Simulation summary

[DFT (r2SCAN)] ScGa3N4 (space group Cm, No. 8): crystal density = 5.31 g/cm3, formation energy with respect to competing phases = 135 meV/atom, cohesive energy per atom = 4.86 eV/atom
[G₀W₀@r2SCAN] MoIr3 (space group P6_3/mmc, No. 194): τe at 2 eV (G₀W₀) = 6.3 fs, G₀W₀ IMFP for 2 eV electrons = 2.6 nm, G₀W₀ IMFP for 5 eV electrons = 1.5 nm, hot-hole lifetime at 2 eV (G0W0) = 11.6 fs, inelastic mean free path (IMFP) of 2 eV holes from G₀W₀ = 4.6 nm
[hybrid DFT (HSE06)] TlLaF4 (space group Pnma, No. 62): calculated smallest valence-to-conduction band separation at the same k-point = 4.91 eV, crystal density = 6.69 g/cm3, formation energy with respect to competing phases = -4 meV/atom
[DFT (PBEsol)] L12 Pt3Pb (space group Pm-3m, No. 221): crystal density = 19.55 g/cm3, formation energy with respect to competing phases = 25 meV/atom, D(EF) = 0.31 per eV per atom